HfTi3O8 (Cm), +3.6% biaxial strain in the (001) plane
functional: DFT (PBEsol)
lattice constant a: 12.94 Å
lattice constant b: 3.973 Å
lattice constant c: 8.799 Å
density: 4.802 g/cm³
mean distance to the nearest neighbour: 1.877 Å
shortest distance from O to its first shell of neighbours: 1.744 Å

AgHf2Sb3 (P-4m2)
functional: DFT (PBEsol)
lattice constant a: 3.952 Å
lattice constant c: 8.484 Å
density: 10.40 g/cm³
mean distance to the nearest neighbour: 2.887 Å

W5Mo2C7 (Cm), uniaxial [001] strain of +3.6%
functional: r2SCAN meta-GGA
lattice constant a: 7.537 Å
lattice constant b: 2.889 Å
lattice constant c: 13.66 Å
density: 13.35 g/cm³
mean distance to the nearest neighbour: 2.183 Å
shortest distance from C to its first shell of neighbours: 2.179 Å

Ni2BiAsO6 (Cmcm)
functional: PBE+U
lattice constant a: 7.917 Å
lattice constant b: 12.32 Å
lattice constant c: 5.441 Å